DFT results

When amorphous Ge21Se40Te39 is calculated with r²SCAN with HSE06's shift (remark: a learned potential made the glass; this method failed a lab check: Tauc gap, between like materials), the calculated band gap energy by the Tauc method is 0.981 eV.

When glassy zirconium silicon titanium oxide (Zr₀.₆₃Si₀.₂₉Ti₀.₀₈O₂) is calculated with r²SCAN with HSE06's shift (remark: a learned potential made the glass), the calculated band gap energy by the Tauc method is 4.688 eV and the index of refraction (n) for 633 nm light is 1.996.

We ran r²SCAN with HSE06's shift on glassy zirconium lanthanum silicon oxide (La/(Zr+La+Si) = 0.16, Si/(Zr+La+Si) = 0.14) (remark: a learned potential made the glass) and found that its calculated band gap energy by the Tauc method is 5.268 eV and its index of refraction (n) for 633 nm light is 2.083.

We ran r²SCAN with HSE06's shift on glassy zirconium bismuth niobium tantalum oxide (Bi/(Zr+Bi+Nb+Ta) = 0.26, Nb/(Zr+Bi+Nb+Ta) = 0.06, Ta/(Zr+Bi+Nb+Ta) = 0.05) (remark: a learned potential made the glass) and found that its calculated band gap energy by the Tauc method is 4.024 eV and its index of refraction (n) for 633 nm light is 2.275.

We ran r²SCAN with HSE06's shift on glassy zirconium tantalum hafnium oxide (Ta/(Zr+Ta+Hf) = 0.31, Hf/(Zr+Ta+Hf) = 0.16) (remark: a learned potential made the glass) and found that its calculated band gap energy by the Tauc method is 4.822 eV and its index of refraction (n) for 633 nm light is 2.174.

When amorphous Ge36P13Te51 is calculated with r²SCAN with HSE06's shift (remark: a learned potential made the glass; this method failed a lab check: Tauc gap, between like materials), the calculated band gap energy by the Tauc method is 0.456 eV.

When amorphous Sb43Ge22Te35 is calculated with r²SCAN with HSE06's shift (remark: a learned potential made the glass; this method failed a lab check: Tauc gap, between like materials), the calculated band gap energy by the Tauc method is 0.233 eV.

We ran r²SCAN with HSE06's shift on amorphous Sb33Ge26As11Te30 (remark: a learned potential made the glass; this method failed a lab check: Tauc gap, between like materials) and found that its calculated band gap energy by the Tauc method is 0.221 eV.

We ran r²SCAN with HSE06's shift on glassy Se-S-Si-Ge (13 at.% S, 12 at.% Si and 7 at.% Ge, balance Se) (remark: a learned potential made the glass; this method failed a lab check: Tauc gap, between like materials) and found that its calculated band gap energy by the Tauc method is 1.747 eV.

When glassy Se-Ge-S (39 at.% Ge and 11 at.% S, balance Se) is calculated with r²SCAN with HSE06's shift (remark: a learned potential made the glass; this method failed a lab check: Tauc gap, between like materials), the calculated band gap energy by the Tauc method is 1.504 eV.

We ran r²SCAN with HSE06's shift on glassy hafnium aluminum oxide (Hf₀.₇₈Al₀.₂₂O₁.₈₉) (remark: a learned potential made the glass) and found that its calculated band gap energy by the Tauc method is 5.493 eV and its index of refraction (n) for 633 nm light is 2.030.

We ran r²SCAN with HSE06's shift on glassy Sb-S-Te (29 at.% S and 12 at.% Te, balance Sb) (remark: a learned potential made the glass; this method failed a lab check: Tauc gap, between like materials) and found that its calculated band gap energy by the Tauc method is 0.501 eV.